Computed values

Silver substituting for zinc in Pd4Si3Y2Zn (P-4m2) (1 in every 4 substituted) was studied in GGA-PBEsol, where its average DOS within approximately ±0.4 eV of the Fermi level equals 0.563 states/eV per atom.